DFT results

Task: estimate the DD-r²SCANH result for AgAlS2 [P3m1].
Answer: theoretical largest spacing between adjacent energy levels near the Fermi level 3.224 eV and theoretical gap between the highest occupied and lowest unoccupied levels 3.224 eV
Experiment gives AgAlS2 (chalcopyrite, I-42d) a band gap of 3.13 eV.

Task: estimate the r²SCAN result for a neutral Rh vacancy in Ta4Rh3 [P6/mmm] (28-atom cell, Rh-rich).
Answer: formation enthalpy 3.30 eV

Task: estimate the r²SCAN+rVV10 result for Ca4MnHgO6 [C2/m].
Answer: V/N 13.2 Å³ per atom

Q: What does r²SCAN give for ZrTi6N7 [I4/mmm]?
A: The electronic DOS in a window of about ±0.4 eV centered on the Fermi energy is 0.415 states/eV per atom.